DFT results

At the r2SCAN level, an O atom (bonded to 2 In and 2 Zn; 3.63 Å from the defect) at interstitial H (charge +1; as a hydroxyl; nearest metals Zn at 2.4 Å, In at 2.5 Å, In at 2.6 Å, In at 2.7 Å and In at 2.7 Å) in amorphous oxide with a metal composition of In:Ga:Zn = 4:1:1 (remark: not checked against measurements; a learned potential made the glass; without the cell's charged background, about 0.2 eV higher per unit of positive charge; with the core hole its sign may differ) shows an initial-state O 1s binding-energy shift (relative to its element's mean in the defect-free film) of -0.03 eV and an initial-state O 1s binding-energy shift (relative to the same atom without the defect) of 0.15 eV. At the r2SCAN level, an O atom (bonded to 2 Ga and 1 Zn; 2.55 Å from the defect) at an O vacancy holding one H (charge +1; as H on metal; the missing O was bonded to 2 In, 1 Ga and 1 Zn; nearest metals In at 2.0 Å, Zn at 2.2 Å, In at 2.8 Å, Ga at 3.3 Å and Ga at 3.5 Å) in amorphous InGaZnO4 (cooled at 270 K/ps) (remark: not checked against measurements; a learned potential made the glass; includes a lasting rearrangement of the glass; without the cell's charged background, about 0.2 eV higher per unit of positive charge; with the core hole its sign may differ) shows an initial-state O 1s binding-energy shift (relative to its element's mean in the defect-free film) of 0.04 eV and an initial-state O 1s binding-energy shift (relative to the same atom without the defect) of -0.03 eV. At the r2SCAN level, an O atom (bonded to 2 In and 1 Ga; to 3 In and 1 Ga without the defect; 3.09 Å from the defect) at interstitial H (charge -1; as a hydroxyl; nearest metals Zn at 2.6 Å, Ga at 2.6 Å, In at 2.8 Å, Ga at 2.9 Å and Zn at 3.3 Å) in amorphous In-Ga-Zn oxide (In:Ga:Zn = 3:2:1) (remark: not checked against measurements; a learned potential made the glass; metals trap two of the electrons, and in HSE06 such forms are almost never as stable as charge +1; includes a lasting rearrangement of the glass; without the cell's charged background, about 0.2 eV higher per unit of positive charge; with the core hole its sign may differ) shows an initial-state O 1s binding-energy shift (relative to its element's mean in the defect-free film) of -0.10 eV and an initial-state O 1s binding-energy shift (relative to the same atom without the defect) of -0.28 eV. According to r2SCAN, an O atom (bonded to 2 In and 2 Zn; 3.31 Å from the defect) at an O vacancy (charge +2; the missing O was bonded to 2 In and 1 Zn; nearest metals In at 2.1 Å, Zn at 2.2 Å, In at 2.6 Å, In at 3.3 Å and In at 3.4 Å) in amorphous oxide with a metal composition of In:Ga:Zn = 10:1:1 (remark: not checked against measurements; a learned potential made the glass; without the cell's charged background, about 0.2 eV higher per unit of positive charge; with the core hole its sign may differ) has an initial-state O 1s binding-energy shift (relative to its element's mean in the defect-free film) of -0.23 eV and an initial-state O 1s binding-energy shift (relative to the same atom without the defect) of 0.04 eV. At the r2SCAN level, an O atom (bonded to 3 In and 1 Zn; 2.85 Å from the defect) at interstitial H (charge -1; as a hydroxyl; nearest metals In at 2.5 Å, In at 2.6 Å, In at 2.7 Å, Zn at 2.8 Å and In at 2.8 Å) in amorphous oxide with a metal composition of In:Ga:Zn = 3:1:1 (remark: not checked against measurements; a learned potential made the glass; metals trap two of the electrons, and in HSE06 such forms are almost never as stable as charge +1; includes a lasting rearrangement of the glass; without the cell's charged background, about 0.2 eV higher per unit of positive charge; with the core hole its sign may differ) shows an initial-state O 1s binding-energy shift (relative to its element's mean in the defect-free film) of 0.11 eV and an initial-state O 1s binding-energy shift (relative to the same atom without the defect) of -0.36 eV. According to r2SCAN, an O atom (bonded to 2 In and 1 Ga; 3.79 Å from the defect) at an O vacancy (charge +2; the missing O was bonded to 3 In and 1 Ga; nearest metals In at 2.2 Å, Ga at 2.3 Å, In at 2.5 Å, In at 2.6 Å and Ga at 3.8 Å) in a-In-Ga-O (cation ratio In:Ga = 1:1) (remark: not checked against measurements; a learned potential made the glass; without the cell's charged background, about 0.2 eV higher per unit of positive charge; with the core hole its sign may differ) has an initial-state O 1s binding-energy shift (relative to its element's mean in the defect-free film) of -0.35 eV and an initial-state O 1s binding-energy shift (relative to the same atom without the defect) of -0.09 eV. According to r2SCAN, an O atom (bonded to 1 In, 1 Ga and 2 Zn; to 1 Ga and 2 Zn without the defect; 3.86 Å from the defect) at interstitial H (charge +1; as a hydroxyl; nearest metals Zn at 2.3 Å, Zn at 2.4 Å, Zn at 2.4 Å, In at 2.5 Å and Zn at 2.6 Å) in amorphous oxide with a metal composition of In:Ga:Zn = 1:1:4 (remark: not checked against measurements; a learned potential made the glass; includes a lasting rearrangement of the glass; without the cell's charged background, about 0.2 eV higher per unit of positive charge; with the core hole its sign may differ) has an initial-state O 1s binding-energy shift (relative to its element's mean in the defect-free film) of 0.18 eV and an initial-state O 1s binding-energy shift (relative to the same atom without the defect) of 0.38 eV. At the r2SCAN level, an O atom (bonded to 1 In and 3 Ga; 3.70 Å from the defect) at interstitial H (charge +1; as a hydroxyl; nearest metals In at 2.5 Å, In at 2.7 Å, Ga at 3.0 Å, In at 3.2 Å and In at 3.3 Å) in amorphous oxide with a metal composition of In:Ga:Zn = 1:4:1 (remark: not checked against measurements; a learned potential made the glass; without the cell's charged background, about 0.2 eV higher per unit of positive charge; with the core hole its sign may differ) shows an initial-state O 1s binding-energy shift (relative to its element's mean in the defect-free film) of 1.08 eV and an initial-state O 1s binding-energy shift (relative to the same atom without the defect) of 0.56 eV. At the r2SCAN level, an O atom (bonded to 3 Ga; 3.03 Å from the defect) at interstitial H (charge +1; as a hydroxyl; nearest metals Ga at 2.4 Å, Ga at 2.5 Å, Ga at 2.5 Å, Ga at 2.7 Å and Ga at 2.8 Å) in amorphous Ga₂O₃ (remark: not checked against measurements; a learned potential made the glass; without the cell's charged background, about 0.2 eV higher per unit of positive charge; with the core hole its sign may differ) shows an initial-state O 1s binding-energy shift (relative to its element's mean in the defect-free film) of 0.29 eV and an initial-state O 1s binding-energy shift (relative to the same atom without the defect) of -0.31 eV. At the r2SCAN level, an O atom (bonded to 2 In and 1 Ga; 3.44 Å from the defect) at an O vacancy holding one H (charge -1; as H on metal; the missing O was bonded to 3 In; nearest metals In at 2.1 Å, In at 2.1 Å, In at 2.2 Å, Ga at 3.3 Å and In at 3.3 Å) in amorphous oxide with a metal composition of In:Ga:Zn = 2:1:2 (remark: not checked against measurements; a learned potential made the glass; metals trap two of the electrons, and in HSE06 such forms are almost never as stable as charge +1; without the cell's charged background, about 0.2 eV higher per unit of positive charge; with the core hole its sign may differ) shows an initial-state O 1s binding-energy shift (relative to its element's mean in the defect-free film) of -0.11 eV and an initial-state O 1s binding-energy shift (relative to the same atom without the defect) of -0.01 eV. According to r2SCAN, an O atom (bonded to 4 In; 3.58 Å from the defect) at interstitial H (charge -1; as a hydroxyl; nearest metals In at 2.7 Å, In at 2.9 Å, In at 2.9 Å, In at 3.0 Å and In at 3.2 Å) in amorphous In₂O₃ (remark: not checked against measurements; a learned potential made the glass; the structure isn't a minimum in HSE06; it may ionize in a larger cell; metals trap two of the electrons, and in HSE06 such forms are almost never as stable as charge +1; includes a lasting rearrangement of the glass; without the cell's charged background, about 0.2 eV higher per unit of positive charge; with the core hole its sign may differ) has an initial-state O 1s binding-energy shift (relative to its element's mean in the defect-free film) of -0.13 eV and an initial-state O 1s binding-energy shift (relative to the same atom without the defect) of -0.02 eV.